First-principles data

According to PET-OMat-S (machine-learned potential), Co₂Ag₂Al₃ [Cm] (-1% uniaxial strain along [001]) has an energy relative to the unstrained cell of 0.409 meV/atom and a uniaxial stress, positive in tension of -0.854 GPa. At the GGA-PBEsol level, bromellite (beryllium oxide) (+1.6% biaxial strain in the (10-10) plane) shows an energy relative to the unstrained cell of 4.972 meV/atom and a mean in-plane stress, positive in tension of 7.476 GPa. According to GFN1-xTB (tight binding), Bi3TeSe2 [P-3m1] (+3% biaxial strain in the (0001) plane) has an energy relative to the unstrained cell of 9.123 meV/atom and a mean in-plane stress, positive in tension of 1.728 GPa. According to MACE-MPA-0 (machine-learned potential), Ta₃Ti₂C₅ [C2/m] (+1.5% uniaxial strain along [010], other dimensions held) has an energy relative to the unstrained cell of 4.982 meV/atom and a uniaxial stress, positive in tension of 9.625 GPa. According to SevenNet-0 (machine-learned potential), TaW₃Mo₃ [Cm] (-0.5% biaxial strain in the (001) plane) has an energy relative to the unstrained cell of 0.632 meV/atom and a mean in-plane stress, positive in tension of -1.286 GPa. At the GGA-PBE level, ZnIn₆GeN₈ [P3m1] (+2.25% shear strain between [1-100] and [0001]) shows an energy relative to the unstrained cell of 1.215 meV/atom and a shear stress of 1.155 GPa. At the GGA-PBEsol level, vacancy-ordered double perovskite rubidium hexabromostannate (-1.5% biaxial strain in the (001) plane) shows an energy relative to the unstrained cell of 1.027 meV/atom and a mean in-plane stress, positive in tension of -0.318 GPa. According to GGA-PBE, CuPt-ordered GaAlAs₂ [R3m] (-2.25% uniaxial strain along [0001], other dimensions held) has an energy relative to the unstrained cell of 5.445 meV/atom and a uniaxial stress, positive in tension of -3.111 GPa. At the GGA-PBE level, TiSi2C3 [I-4m2] (-1% biaxial strain in the (001) plane) shows an energy relative to the unstrained cell of 2.435 meV/atom and a mean in-plane stress, positive in tension of -3.468 GPa. At the GGA-PBE level, hcp aluminum (+4.5% shear strain between [1-100] and [11-20]) (remark: doubtful) shows an energy relative to the unstrained cell of 3.078 meV/atom. According to CHGNet 0.3.0 (machine-learned potential), MnRuO₃ [R3c] (-2% biaxial strain in the (0001) plane) has an energy relative to the unstrained cell of 2.921 meV/atom and a mean in-plane stress, positive in tension of -2.142 GPa. At the PET-OMat-S (machine-learned potential) level, TiWCN [P3m1] (-1% uniaxial strain along [0001]) shows an energy relative to the unstrained cell of 2.337 meV/atom and a uniaxial stress, positive in tension of -7.274 GPa. At the WC level, rock salt tin telluride [Fm3̄m] (+1% biaxial strain in the (001) plane) shows an energy relative to the unstrained cell of 2.720 meV/atom and a mean in-plane stress, positive in tension of 1.308 GPa. At the PET-OMat-S (machine-learned potential) level, RuNiGe2 [P4/mmm] (+5.4% shear strain between [110] and [001]) shows an energy relative to the unstrained cell of 3.477 meV/atom and a shear stress of 1.558 GPa. According to DFT-LDA, a two-dimensional (2D) nanosheet of MoSeTe (-1.2% biaxial strain in its plane) has an energy relative to the unstrained cell of 4.431 meV/atom and a mean in-plane stress, positive in tension of -1.684 N/m. According to GGA-PBE, Al₂NP [P3m1] (+1.5% biaxial strain in the (0001) plane) has an energy relative to the unstrained cell of 4.511 meV/atom and a mean in-plane stress, positive in tension of 3.235 GPa.